First-principles data

compound	case	theory	volume per cation site (at the transition state) [Å³]	computed band gap (at the transition state) [eV]
polar orthorhombic (Pca21) Hf$_{0.5}$Zr$_{0.5}$O$_2$ with Ti on 9.38% of the cation sites	σ = 0, Zr$_{15}$Hf$_{14}$Ti$_3$O$_{64}$ SQS (one configuration), homogeneous P reversal through Pbcm, O anions traversing the metal planes	r2SCAN+rVV10	32.31	3.46